Compound	Space group	Case	Functional	non-dissociative H$_2$O adsorption energy with the r2SCAN functional [eV]
trigonal Zr$_6$N	P$\bar{3}$m1	(0001) surface	r2SCAN	-0.86
orthorhombic FeIr$_2$	Immm	(013) surface	r2SCAN	-0.60